Simulation summary

crystal, theory, remark, "E_TS − E_IS, with the adsorbed reactant as initial state [eV]"
the reaction Al(N(CH3)2)3Cl* → Al(N(CH3)2)2Cl* + N(CH3)2* on Al-terminated Al3Ti(110), r²SCAN+rVV10//rev-vdW-DF2, the same calculation in rev-vdW-DF2 missed its lab check, 0.49
Ti(HBr)NBr2* formation from Ti(NH)Br3* on N/Ti-terminated TiN(100), rev-vdW-DF2, this method missed its lab check, 2.57
reaction MoHCp2* → MoH(Cp)* + (Cp)* on Mo(110), RPBE//rev-vdW-DF2, the saddle has no imaginary mode on a rigid slab, 0.16
the reaction CH3N(CH3)CH2CNCH3* → CH3NCCH2* + N(CH3)2* on Si-terminated CoSi2(111), rev-vdW-DF2, this method missed its lab check, 0.78